crystal  space group  method  density of states within about 0.2 eV of the Fermi level [states/eV per atom]
Pt₃Hf₂Ca  P4/mmm, tetragonal  AM05  0.591
In₂SnGeP₄  Fmm2, orthorhombic  r2SCAN meta-GGA  0.094